Task: estimate the DFT-PBEsol result for AlBN2 (R3m) (external pressure of 6 GPa).
Answer: theoretical band gap 2.75 eV